Simulation summary

formula & symmetry & system & theory & remark & result \\
\hline
CaLu2AlO & P4/mmm & - & SevenNet-0 (machine-learned potential) & - & shear modulus (Hill average) 42.85 GPa; Young's modulus (Hill average) 110.4 GPa; elastic constant C11 158.5 GPa; elastic constant C12 80.99 GPa; elastic constant C13 41.87 GPa; elastic constant C33 142.1 GPa \\
CuK4P2S8 & P-1 & - & r2SCAN meta-GGA & - & energy of formation -1.0 eV per atom \\
In2MnZnF6 (indium manganese zinc fluoride) & Fm-3m & +1% biaxial strain in the (110) plane & HSE06 hybrid DFT & - & largest spin moment on one atom 4.486 μB; energy relative to the unstrained cell 0.922 meV/atom; mean in-plane stress, positive in tension 0.981 GPa \\
RbMgAuSe2 & P2/c & - & r²SCAN+D3(BJ)+SOC & - & energy of formation -1.1 eV per atom \\
MoNb2AlC2 & P3m1 & - & DFT (PBEsol) & - & volume 13 Å³ per atom \\
OSc3Si & P4/mbm & - & HSE06 hybrid DFT & - & energy of formation -1.6 eV per atom \\
Fe3CoMn2 intermetallic & P4/mmm & at 10 GPa & DFT (PBEsol) & doubtful; without LO-TO splitting & top optical phonon 295 cm⁻¹ \\
Zn2MnI6 (zinc manganese iodide) & P-31m & - & rVV10 & - & energy of formation -0.8 eV per atom \\
Rb2ScInBr6 (rubidium scandium indium bromide) & R3 & on the lattice of K2ScInBr6 & DFT (PBEsol) & - & static permittivity 11 \\
Ga3AlP4 & Pmm2 & - & SCAN0 & - & calculated smallest direct gap 3.119 eV \\
As2GaIn3N2 & Amm2 & - & PET-OMAD-S (machine-learned potential) & - & bulk modulus 84 GPa \\
PtSe3TaTe & Cm & -1.2% biaxial strain in the (100) plane & HSE06+D3(BJ) & - & calculated band gap 0.0 eV \\